Simulation summary

We ran r2SCAN+D3(BJ) on a neutral H interstitial in HfPt4Se10 (P-3m1) (45-atom cell) and found that its largest shift of a host atom is 0.438 Å.
When a neutral O interstitial in Zr5In3 (P63/mcm) (32-atom cell) is calculated with r2SCAN meta-GGA, the largest shift of a host atom is 0.080 Å.
When a neutral O interstitial in orthorhombic In4NP2As (Amm2, #38) (32-atom host supercell) is calculated with r2SCAN meta-GGA, the largest shift of a host atom is 0.424 Å.
We ran r2SCAN meta-GGA on a neutral O self-interstitial in trigonal IrLaSbO6 (P312, #149) (27-atom host supercell) and found that its largest shift of a host atom is 0.687 Å.